Calculated properties

La2WMoC3 (Cm), (010) surface, 5.1 Å film by HISS (remark: doubtful: it includes the strain energy of another functional's geometry) → surface energy 1.64 J/m^2
orthorhombic AlZr4N2 (Cmcm), phosphorus substitutional on nitrogen (P(N)), with 25% phosphorus by DFT-r2SCAN → near-Fermi-level density of states (DOS, window half-width ≈ 0.4 eV) 0.398 states/eV per atom
orthorhombic Cu2GeSe3 (Imm2), (010) surface, 11.7 Å film by DFT-r2SCAN → avg. NN distance rNN 2.348 Å, z_max − z_min of the slab's atomic positions 9.975 Å, shortest interatomic distance 2.323 Å
Zn2Ag6Au, (110)-oriented slab, thickness t ≈ 11 Å (ordered-cell indices), In substitution at the outermost Ag sites by DFT-HSE06 (remark: doubtful: the cells may differ in a second way, such as a distortion that only some of them made, so their differences needn't come from the stated change) → WF 4.21 eV